crystal & space group & system & theory & remark & result \\
\hline
the reaction hfac* → CF3C(O)CC(CF3)O* + H* on Rh(111) & - & hfac: hexafluoroacetylacetonate & rev-vdW-DF2 & this method missed its lab check & activation energy (E_a) relative to the adsorbed reactant state 0.84 eV \\
hafnium metal & P63/mmc, #194 & I2-type BSF on (0001), compressed by 3% perpendicular to the plane, with the work term for that constant stress included & DFT (r2SCAN) & rough & expansion normal to the fault plane 0.10 Å \\
the gas-phase ion-pair formation e⁻ + ReS3 → ReS2⁺ + S⁻ + e⁻ & - & - & ωB97M-V//ωB97X-D3(BJ) & not checked against measurements; a ground state's spin is unsure & thermochemical threshold at 0 K 11.12 eV \\
m-hafnium(IV) oxide & - & yttrium atom occupying a hafnium lattice site (YHf), charge 0, spin 1/2, about C1 symmetry, nucleus: O with 3 Hf at 2.04 to 2.16 Å, 2.74 Å from the atom with the most spin & DD-PBE0 on HSE06 geometries & a lower, rearranged state exists & isotropic ¹⁷O hyperfine constant A_iso -10.5 MHz; axial component of the ¹⁷O hyperfine tensor, (A∥ − A_iso)/2 -11.6 MHz; ¹⁷O quadrupolar coupling constant C_Q -1.42 MHz; spin density integrated over the atom's Voronoi cell 0.067 electrons \\
barium-doped tetragonal ZrO2 (space group P42/nmc) with Ba on 6.25% of its cation sites and compensating vacancies on 3.12% of its O sites & - & in-plane cell vectors of the polar phase's (111) plane scaled by +2% biaxial strain, own orientation of lowest energy, one special quasi-random Zr30Ba2O62 cell & DFT (r2SCAN) & the same calculation in r2SCAN+rVV10 missed its lab check; the tetragonal cell is distorted, and is tetragonal only on average & average low-frequency dielectric constant at constant strain 50.2; static permittivity normal to the film at fixed strain, with its fourfold axis at about 55° to the film's normal 32.1; lowest eigenvalue of the clamped static dielectric tensor 25.0; intermediate principal value of the clamped static dielectric tensor 42.9; highest principal static relative permittivity at constant strain 82.7 \\
the gas-phase dissociative electron attachment e⁻ + SiHCl2I → SiHCl2 + I⁻ & - & - & PBE0-D3(BJ)//ωB97X-D3(BJ) & not checked against measurements & thermochemical threshold at 0 K 0.14 eV \\
gaseous Rh(PF3) & - & name: (trifluorophosphine)rhodium & ωB97M-V//ωB97X-D3(BJ) & - & Rh 4d AO contribution to the ionized MO (vertical ionization) 62 %; Rh 5s AO contribution to the ionized MO (vertical ionization) 22 %; P 3s AO contribution to the ionized MO (vertical ionization) 6 %; P 3p AO contribution to the ionized MO (vertical ionization) 5 %; root-mean-square (RMS) radius of the orbital from which the electron is removed in vertical ionization 1.5 Å \\
gaseous VCl4 & - & name: vanadium tetrachloride & ωB97M-V//ωB97X-D3(BJ) & not checked against measurements & E(neutral) − E(anion) with both at the neutral equilibrium geometry 3.73 eV \\
interstitial O atom in the vicinity of the a-Al2O3/a-InGa3Zn2O8 interface & - & 1.2 Å into the amorphous Al2O3 from interface 2, bonded to 1 Ga + 1 O + 1 Zn at charge +2, bonded to 2 Al + 1 Zn at charge -2 & HISS & one site in one model; the glass itself may hold the carrier; not converged with the cell's size; its depth differs with its charge; the same calculation in HSE06 missed its lab check & ε(+1/0) − E_VBM, a-InGa3Zn2O8 0.89 eV \\
gas-phase reaction TeH(OH) → TeH + OH & - & - & r2SCAN-D4//PBE0-D3(BJ) & not checked against measurements; spin-orbit coupling is treated only roughly & ΔH_diss(298 K) of the bond 241.4 kJ/mol \\
bare ruthenium(0001) & - & reaction [C4H7O2]* + HfCp(NMe2)3 → NMe2* + [C4H7O2]Hf(C5H5)(NMe2)2* (HfCp(NMe2)3 = (cyclopentadienyl)tris(dimethylamido)hafnium) at a full inhibitor layer of butanoic acid (bound by nPrCOOH → C4H7O2* + ½ H2; 6.3 per nm²), supercell area of 1.57 nm² & r2SCAN+rVV10 & not checked against measurements; a surface atom is drawn up, over an unknown barrier; from a constrained structure, not a true saddle & ΔE_TS (vs. separated reactants) 11.52 eV; surface reaction barrier starting from the adsorbed state 12.15 eV \\
initially bare MgO(100), after adsorbing 17.0 HF per nm² & - & 1.41 nm² cell & r2SCAN+rVV10 & a rebuilt layer, which a real surface needn't reach & mean Bader charge before modification of surface Mg bonded to 1 F of the added atoms 1.74 e; post-modification mean Bader charge of surface Mg bound to 1 added F 1.75 e; avg. Mg-O back bond length, surface before modification, intact bonds, surface Mg with 1 added F 2.102 Å; mean Mg–O back-bond length after modification, intact back bonds of surface Mg bonded to 1 added F 2.108 Å \\